Calculated properties

Task: estimate the RPBE result for diffusion of the pair of substitutional Cu and a vacancy on Ti sites along the Σ3 (112)[1-10] symmetric tilt grain boundary in rock-salt TiN (remark: not checked against measurements).
Answer: ΔE_seg (reference: same defect in bulk TiN, negative = segregation favored) -1.68 eV

Q: What does r2SCAN on HSE06 geometries give for O on P's site next to Si on Ga's site in zinc-blende GaP (F-43m) (charge -1, spin 1/2, about C1 symmetry, nucleus: P with 4 Ga at 2.35 to 2.57 Å, 5.22 Å from the atom with the most spin) (remark: this charge is never the stable one)?
A: The site spin magnetisation (Voronoi-cell integration) is 0.057 electrons.

Task: estimate the optB88-vdW//rev-vdW-DF2 result for the reaction Cu(hfac)(cod)* → Cu(CF3C(O)CC(CF3)O)(cod)* + H* on Al-terminated θ-CuAl2(001) precovered with 3.8 CH3 per nm² (1.83 nm² cell, cod: 1,5-cyclooctadiene, hfac: hexafluoroacetylacetonate) (remark: the same calculation in rev-vdW-DF2 missed its lab check on clean surfaces' barriers; the surface itself rearranges; the search may have missed a lower arrangement of the layer).
Answer: apparent activation energy relative to the gas-phase reactant -1.18 eV

Task: estimate the LAK ΔSCF on r2SCAN geometries result for an In atom (with a share of the trapped electrons; neighbours O at 2.09, 2.17 and 2.18 Å; nearest metal In at 2.84 Å; 2.15 Å from the defect) at an O vacancy holding one H (charge -1; as H on metal; the missing O was bonded to 2 In and 2 Zn; nearest metals In at 1.7 Å, Zn at 1.9 Å, In at 2.1 Å, Zn at 2.4 Å and Ga at 3.4 Å) in a-InGaZnO4 (cooling rate 3 K/ps) (remark: not checked against measurements; a learned potential made the glass; it may ionize in a larger cell; metals trap two of the electrons, and in HSE06 such forms are almost never as stable as charge +1; without the cell's charged background, about 0.2 eV higher per unit of positive charge).
Answer: In 3d core-level binding energy shift relative to the In average in the defect-free film -0.47 eV

Task: estimate the DD-PBE0 on HSE06 geometries result for a nearest-neighbor Si_{Al}–Si_{Al} pair in alpha-Al2O3 (R-3c) (charge -1, spin 1/2, about C3 symmetry, nucleus: Al with 6 O at 1.84 to 2.03 Å, 3.16 Å from the atom with the most spin, mean of 3 alike) (remark: this charge is never the stable one).
Answer: ²⁷Al C_Q 2.50 MHz and site spin magnetisation (Voronoi-cell integration) 0.002 electrons

Q: What does r2SCAN on HSE06 geometries give for Fe on Ga's site next to Ge on Ga's site in β-Ga2O3 (C2/m) (charge +1, spin 5/2, on the Ga site with 4 O at a mean 1.84 Å and the Ga site with 6 O at a mean 2.00 Å, about C1 symmetry, nucleus: O with 3 Ga at 1.85 to 2.09 Å and 1 Fe at 2.10 Å, 2.1 Å from the atom with the most spin)?
A: The e²qQ/h for ¹⁷O is -2.67 MHz and the site spin magnetisation (Voronoi-cell integration) is 0.082 electrons.

Task: estimate the DFT-HSE06 result for an N dangling bond (backed by three Ga) near the interface of HfO2 on GaN(0001) (1.2 Å into the GaN from interface 2, the N face, (000-1), of GaN against HfO2, total charge 0, reaction: N• + H2 → N-H + H) (remark: one path at one site in one model; the released atom ends up bonded, not free; not checked against measurements).
Answer: forward activation energy 0.22 eV

Task: estimate the DD-PBE0 on HSE06 geometries result for Lu on Hf's site next to Lu on Hf's site in monoclinic HfO2 (P21/c) (charge -1, spin 1/2, about C1 symmetry, nucleus: O with 2 Hf at 2.01 to 2.03 Å and 1 Lu at 2.25 Å, 2.79 Å from the atom with the most spin) (remark: this charge is never the stable one).
Answer: Fermi contact hyperfine coupling a_iso of ¹⁷O -2.40 MHz, ¹⁷O anisotropic HFCC A_aniso (A∥ = A_iso + 2A_aniso) -4.09 MHz, e²qQ/h for ¹⁷O 1.03 MHz and site spin magnetisation (Voronoi-cell integration) 0.021 electrons

Q: What does r2SCAN+rVV10 give for the reaction AlCl3(g) → AlCl2* + Cl* (dissociative adsorption; AlCl2 goes to the Al adatom and Cl to the Al rest atom) at an adatom and the nearest rest atom (bare Al and bare Al) on clean AlN(0001)-2×2 with Al adatoms (1.00 nm² cell) (remark: the saddle may be that of another motion)?
A: The R(Al-Al) in the transition-state geometry, new bond is 2.78 angstrom, the d(Cl–Al) at the TS (bond formed) is 4.79 angstrom, the R(Al-Cl) in the transition-state geometry, bond broken is 3.90 angstrom and the lower bound on the TS imaginary frequency is 20 1/cm.

Q: What does DFT-r2SCAN give for an isolated 2.96 nm thick (110) slab of cubic Rh (Fm-3m) (decomposed using atomic-sphere projections, conduction along [1-10] at 300 K, film of 22 atomic planes) (remark: magnetic here, unlike the bulk, perhaps spuriously; functionals differ widely on its moments)?
A: The fraction of the ballistic conductance carried by layer 1 from the top is 4.8 %, the fraction of the ballistic conductance carried by layer 2 from the top is 4.6 %, the fraction of the ballistic conductance carried by layer 3 from the top is 4.3 %, the fraction of the ballistic conductance carried by layer 4 from the top is 4.8 %, the fraction of the ballistic conductance carried by layer 5 from the top is 4.4 % and the fraction of the ballistic conductance carried by layer 6 from the top is 4.4 %.

Task: estimate the rev-vdW-DF2 on r2SCAN+rVV10 geometries result for one NO molecule in a-SiO2 with a low mass density (remark: not checked against measurements; the glass is a bond-switching model; the search can miss sites where the gas takes an electron or reacts; in some cells what the saddle joins is unconfirmed, or the top is approximate, as no saddle converged).
Answer: energy barrier for permeation from the gas phase to the highest saddle point on the most favourable path through the glass, median across 5 simulation cells -0.14 eV and median diffusion barrier over 5 cells (highest point on the lowest-barrier path through the glass, relative to the lowest-energy site) 0.15 eV

Task: estimate the CCSD(T)//ωB97X-D3(BJ) result for the gas-phase ion-pair formation e⁻ + In(MeCp)Me → In(MeCp)⁺ + CH3⁻ + e⁻ (remark: not checked against measurements; a structure keeps a stray imaginary mode).
Answer: thermochemical reaction threshold ΔE(0 K) 7.73 eV

Task: estimate the rev-vdW-DF2 result for the reaction Ir(EtCp)(chd)* + O* → Ir(EtCp)* + cyclo[CH(O)CHCH2CH2CHCH]* on Ir(111) precovered with 7.4 O per nm² (1.61 nm² cell, chd: 1,3-cyclohexadiene) (remark: this method missed its lab check on clean surfaces' barriers; the clean surface's value is doubtful; DFT didn't follow the whole path; it binds differently on the clean surface; the clean surface's cell may differ in width).
Answer: difference in gas-referenced transition-state energy between the covered and clean surfaces (covered − clean) 1.01 eV

Q: What does harmonic transition-state theory on r2SCAN+rVV10//rev-vdW-DF2 give for hydrogen loss from adsorbed CH2CN (CH2CN* → CHCN* + H*) on the Ni/Si-terminated NiSi(010) slab with bulk axes b < a < c (remark: the same calculation in rev-vdW-DF2 missed its lab check on barriers)?
A: The log10 k_f(200 °C) in s⁻¹ is 2.2, the log10 k_f(300 °C) in s⁻¹ is 4.2, the log10 k_f(400 °C) in s⁻¹ is 5.7 and the log10 of the reverse rate coefficient in s⁻¹ per surface site at 300 °C, for unit coverages of the reacting species is 4.8.

Q: What does TASK on r2SCAN geometries give for Si3Ge in the P-4m2 structure with 1.04% substitution of Si by Te (3.8×10²⁰ cm⁻³) (ordered alloy, neutral dopant supercell, mm2 site bonded to 2 Si and 2 Ge, cell not relaxed after doping (undoped r2SCAN lattice), no spin-orbit) (remark: not checked against measurements; another form is close in energy, and other methods may prefer it)?
A: The dopant-induced VB edge shift (host-core reference) is -0.047 eV, the spectral weight P_Km(k) of the valence band edge state is 98 %, the proportion of the VBM wavefunction residing on Te is 1.1 %, the dopant-induced CB edge shift (host-core reference) is -0.079 eV, the CBM spectral weight is 98 % and the proportion of the CBM wavefunction residing on Te is 2.8 %.

Task: estimate the optB88-vdW on rev-vdW-DF2 geometries result for an ordered monolayer of the phosphonic acid C12H27O3P (R-PO(OH)2 → RPO3H* + ½ H2, R = dodecyl) on bare (110)-oriented NiAl surface (4.33 molecules per square nanometre, with 1 in the computational cell) (remark: not checked against measurements).
Answer: average reaction energy per adsorbate (uncoated surface and gas as reference, negative = favourable) -3.86 eV

Q: What does LC-ωPBE-D3(BJ)/SMD//B3LYP-D4 give for the H3PO4-aided aqueous reaction of water with the SiGe model cluster GeH(SiH3)(OH)-SiH3 that breaks the Ge–Si bond (with 3 extra water molecules treated explicitly, 1 mol L⁻¹ etchant, direct pathway involving no adduct) (remark: this method missed its lab check)?
A: The ΔG(separated reactants → reactant complex) at 25 °C is 22.3 kJ mol⁻¹, the first-step Gibbs energy barrier relative to the infinitely separated reactants (Ge–O bond making, Ge–Si bond breaking and H transfer, 25 °C) is 175.7 kJ mol⁻¹, the ΔG(INT1) relative to the separated reactants, bond broken with a new group on the center, 25 °C is 173.6 kJ mol⁻¹, the G_rel of intermediate 2 after bond scission and attachment of a new group to the center (25 °C, reference: separated reactants) is 177.3 kJ mol⁻¹ and the relative Gibbs energy of the post-reaction complex (25 °C, separated reactants as zero) is -4.6 kJ mol⁻¹.

Task: estimate the PBEsol on HSE06 geometries result for an O vacancy (charge +2; 0.1 Å into the amorphous SiO2 from the SiO2/HfO2 interface nearest the channel's upper face; nearest its centre are O at 1.7 Å, O at 2.3 Å and Hf at 2.3 Å) in a stack of HfO2/SiO2 bilayer on (001) silicon (remark: atoms' shifts narrowly missed their lab check; one small model of the interface; includes a wider rearrangement of the stack).
Answer: defect-induced initial-state ΔE_B(Si 2p) for one atom at a distance of 2.9 Å from the defect center 0.68 eV, initial-state ΔBE(O 1s) due to the defect (avg. of 2 atoms, 3.0 Å from defect center) 0.47 eV, defect-induced initial-state ΔE_B(O 1s) for one atom at a distance of 3.3 Å from the defect center 0.03 eV, defect-induced initial-state ΔE_B(O 1s) for one atom at a distance of 3.4 Å from the defect center 0.17 eV, initial-state Hf 4f core-level shift (CLS) in binding energy due to the defect for a single atom at 3.7 Å from its centre (lower in value of 2 inequivalent sites there) 0.67 eV and change in Hf 4f binding energy on introducing the defect (initial-state model, single atom, higher in value of 2 kinds of site 3.7 Å from the defect centre) 0.76 eV

Task: estimate the PBEsol on HSE06 geometries result for Mg on Si's site next to S on C's site in 4H-SiC (P63mc) (4H polytype, charge +1, spin 1/2, on the quasi-cubic site of C and the quasi-cubic site of Si, about C1 symmetry, nucleus: Si with 4 C at 1.87 to 1.91 Å, 1.87 Å from the atom with the most spin) (remark: the isotropic part lacks core polarization).
Answer: Si-29 contact hyperfine constant 13.7 MHz and ²⁹Si anisotropic HFCC A_aniso (A∥ = A_iso + 2A_aniso) -0.01 MHz

Q: What does r2SCAN+rVV10 give for a shorted capacitor of wurtzite ZnO (0001) between Cu(111) electrodes (8 cation planes thick, fcc Cu strained to fit the film, abrupt single-domain model, at the interface that the polarization points toward) (remark: not checked against measurements)?
A: The interlayer spacing between the last cation layer of the film and the first electrode layer is 2.27 angstrom, the buckling of the interfacial electrode plane is 0.23 angstrom, the total Bader charge in the interface-side half of the electrode slab is -1.25 e/nm², the average net Bader charge of the outermost O in the film is -1.25 e and the maximum height of the film's O atoms above its outermost cation plane is -0.69 angstrom.

Task: estimate the r2SCAN+rVV10 with PBEsol's Born charges and ε∞ result for In/F co-doped CaTiO3 perovskite (1 In replacing Ti and 1 F replacing O per 8 f.u.) (lowest-energy configuration found, zero stress, space group P1, pseudocubic axes a ≤ b ≤ c, single-domain response at 0 K and constant strain) (remark: this method missed its lab check; functionals disagree on how polar it is; seems to include a switch that may be irreversible; the cell is polar, so this may be a frozen ferroelectric's response; r2SCAN+rVV10 overestimates undoped CaTiO3's permittivity).
Answer: ΔD/(ε_0 ΔE) along b between E = ±1 MV/cm 163, ΔP_b at 1 MV/cm (stiffer polarity) 8.20 μC/cm², volumetric capacitive energy density at 1 MV cm⁻¹ along b, for the field sign giving the smaller induced polarization 3.53 J/cm³, b-axis polarization induced by a 1 MV/cm field of the softer polarity 20.47 μC/cm² and stored energy density U under an electric field of 1 MV/cm in the more polarizable sense along b 6.13 J/cm³

Task: estimate the DFT-r2SCAN result for diffusion of the pair of substitutional P and a vacancy on Si sites along the (131) twin boundary in C54 TiSi2 (cell setting with a < b < c) (remark: not checked against measurements).
Answer: migration barrier along [10-1] 1.84 eV, E_a for in-plane migration perpendicular to [10-1] 1.84 eV, minimum migration barrier over directions, relative to the bulk value 1.23 eV and migration barrier in the easiest direction minus the bulk's, plus the segregation energy -0.18 eV

Task: estimate the DFT-r2SCAN result for O vacancy in the vicinity of the a-SiO2/a-La2O3 interface (at a depth of 4.0 Å in amorphous La2O3 from interface 2, 4-fold coordinated by La) (remark: one site in one model; the glass itself may hold the carrier; the defect moves or rebonds away from this site; not converged with the cell's size; a lower structure may be missing; the same calculation in HSE06 missed its lab check).
Answer: +2/0 CTL referenced to the VBM of amorphous La2O3 2.84 eV

Task: estimate the B3LYP-D4/C-PCM result for hydrolytic cleavage of the tantalum–oxygen bond of the Ta2O5 model compound TaO(OH)2-OTaO(OH)2 by H3O⁺ in aqueous acid (4 more waters included explicitly, 1 mol dm⁻³ etchant, proceeds by hydrolysis) (remark: this method missed its lab check; the metal has fewer neighbors than in many solids, so may react far more easily than its film; the metal may hold too few waters; ωB97M-V's barriers on metals are below measured ones; forms with a further bridge, which can be much lower, were left out).
Answer: increase in Gibbs energy at 25 °C across the pair of points setting the barrier in ωB97M-V 58.0 kJ mol⁻¹

Task: estimate the ωB97M-V//r2SCAN+rVV10 result for trisilylamine adsorbed on a free monolayer of WS2 (0.72 intact molecules per nm²) (remark: not checked against measurements).
Answer: adsorption energy E_ads (negative = exothermic) -0.61 eV

Q: What does LAK on r2SCAN geometries give for an O atom (bonded to 2 In and 1 Ga; 3.42 Å from the defect) at interstitial H (charge -1; as a hydroxyl; nearest metals Ga at 2.4 Å, In at 2.8 Å, In at 3.0 Å, In at 3.2 Å and Ga at 3.2 Å) in amorphous In-Ga-Zn oxide (In:Ga:Zn = 3:2:1) (remark: such values missed their lab check; a learned potential made the glass; it may ionize in a larger cell; metals trap two of the electrons, and in HSE06 such forms are almost never as stable as charge +1; includes a lasting rearrangement of the glass)?
A: The ¹⁷O QCC (C_Q) is 3.12 MHz.

Task: estimate the optB88-vdW//rev-vdW-DF2 result for the reaction SiH2I2* → SiHI2* + H* on Co/Si-terminated CoSi(100) precovered with 5.1 I per nm² (1.17 nm² cell) (remark: the same calculation in rev-vdW-DF2 missed its lab check on clean surfaces' barriers; it may split as it lands; the layer rearranges into a higher form than its reference, and a lower one may exist; the search may have missed a lower arrangement of the layer).
Answer: transition-state energy relative to the adsorbed reactant 0.59 eV

Task: estimate the PBE0-D3(BJ)//ωB97X-D3(BJ) result for the gas-phase dissociative electron attachment e⁻ + Co(CO)(NO)(thf) → Co(CO)(thf) + NO⁻ (thf: tetrahydrofuran) (remark: not checked against measurements).
Answer: thermochemical reaction threshold ΔE(0 K) 1.71 eV

Q: What does LAK on r2SCAN geometries give for an O atom (neighbours Ga at 1.86 Å (which has 4 O), Ga at 1.98 Å (5 O), Ga at 2.00 Å (4 O), Ga at 2.14 Å (4 O); 3.1 Å from the defect) at an O vacancy (charge +1; the missing O was bonded to 2 Ga and 1 Zn; nearest metals Ga at 1.7 Å, Zn at 2.3 Å, Ga at 3.1 Å, Ga at 3.3 Å and Ga at 3.4 Å) in Ga-Zn-O in the amorphous phase (Ga:Zn at. ratio 2:1) (remark: a learned potential made the glass; it may ionize in a larger cell; this form is never the stable one in HSE06)?
A: The s-orbital spin population in the atom's PAW sphere is 0.007 electrons and the atomic p spin population (PAW sphere) is 0.043 electrons.

Q: What does optB86b-vdW on r2SCAN geometries give for Ge diffusion by exchange with a vacancy in hexagonal niobium boride (NbB2) (P6/mmm) (Nb-site substitutional–vacancy pair, vacancy also on the Nb site) (remark: the same calculation in r2SCAN missed its lab check; an upper bound)?
A: The extrinsic diffusion activation energy (fixed vacancy concentration) is 4.26 eV.

Task: estimate the LAK with a full core hole on r2SCAN geometries result for the mean spectrum of 56 random O atoms in amorphous In-Ga-Zn oxide (In:Ga:Zn = 2:1:3) (defect-free, 1 eV broadening, energy scale calibrated to ZnO's measured peak) (remark: such values missed their lab check; a learned potential made the glass).
Answer: rising-edge energy at 0.25 Mb in the O K-edge absorption spectrum 531.90 eV, O K-edge absorption centroid position in the 528–548 eV window 538.43 eV and photon energy hν of the single maximum in the O K-edge photoabsorption cross-section 534.3 eV

Task: estimate the HSE06 on r2SCAN geometries result for a Zn atom (bonded to 4 O at 1.91 to 1.96 Å) in In-Ga-Zn oxide (amorphous, 3:1:1 metal atomic ratio) (quenched sample no. 6, free of defects) (remark: such values missed their lab check; a learned potential made the glass).
Answer: C_Q (e²qQ/h) of ⁶⁷Zn -15.6 MHz